DFT results

With r2SCAN-L, we obtain for Ni5Sb (space group Cmmm) a near-Fermi-level density of states (DOS, window half-width ≈ 0.2 eV) of 1.263 states/eV per atom.

Calculations on BeHg3S2Se2 (space group Fmm2) (+2% biaxial strain in the (001) plane) with SevenNet-0+D3(BJ) (machine-learned potential) yield an E$_{strain}$ of 2.711 meV/atom and a half-trace of the in-plane stress tensor (compression negative) of 0.880 GPa.

With r2SCAN, we obtain for Co3IrGeSi3 (space group R3) a ΔH$_{f}$ of -0.38 eV/atom.

Calculations on V5Cr (space group Cmmm) with LDA yield a near-Fermi-level density of states (DOS, window half-width ≈ 0.4 eV) of 1.430 states/eV per atom.